Calculated properties

(110)-oriented fluorite-type Al2Cu surface, 10.2 Å film
functional: DFT (PBEsol)
remark: doubtful
DOS within ~0.2 eV of E_F: 0.324 states/eV per atom

(11-20)-oriented rhombohedral Ta2Nb2C3 surface (R3m), 4.7 Å film
functional: DFT (r2SCAN)
DOS within ~0.2 eV of E_F: 0.543 states/eV per atom

(110)-oriented CsCl-type SiCo surface, 9.8 Å film
functional: DFT (PBEsol)
DOS within ~0.2 eV of E_F: 0.638 states/eV per atom
spin polarisation of the electronic states near the Fermi level: -5.38 %
largest atomic spin magnetic moment: 0.573 Bohr magnetons

(100)-oriented monoclinic CoPt2Ni3 surface (C2/m), 19.2 Å film
functional: DFT (PBE)
DOS within ~0.2 eV of E_F: 1.361 states/eV per atom
spin polarisation of the electronic states near the Fermi level: -69.28 %
largest atomic spin magnetic moment: 1.966 Bohr magnetons

Ag2In3, (0001)-oriented film, about 12 Å thick, with Sn for the outermost In
functional: DFT (PBEsol)
remark: doubtful
DOS within ~0.2 eV of E_F: 0.299 states/eV per atom

elemental bismuth (Bi), (11-20)-oriented film, about 14 Å thick, with Sn for the outermost Bi
functional: DFT (r2SCAN)
DOS within ~0.2 eV of E_F: 0.436 states/eV per atom

(010)-oriented orthorhombic Ta3CN2 surface (Amm2), 13.8 Å film
functional: PW91
DOS within ~0.2 eV of E_F: 0.362 states/eV per atom

(001)-oriented monoclinic CuZnS4 surface (P21/c), 8.9 Å film
functional: DFT (PBEsol)
DOS within ~0.2 eV of E_F: 0.428 states/eV per atom

TiPd2Zn (P4/mmm), (110) surface, 4.6 Å film
functional: DFT (PBE)
DOS within ~0.2 eV of E_F: 0.744 states/eV per atom

C14 YOs2 (P63/mmc), (10-10) surface, 9.1 Å film
functional: DFT (r2SCAN)
DOS within ~0.2 eV of E_F: 1.240 states/eV per atom

FePt2Hg (P4/mmm), (110) surface, 8.1 Å film
functional: DFT (LDA)
DOS within ~0.2 eV of E_F: 0.721 states/eV per atom
largest atomic spin magnetic moment: 3.211 Bohr magnetons

(0001)-oriented hexagonal ordered In0.25Al0.75 surface (P63/mmc), 5.1 Å film
functional: AM05
remark: doubtful
DOS within ~0.2 eV of E_F: 0.502 states/eV per atom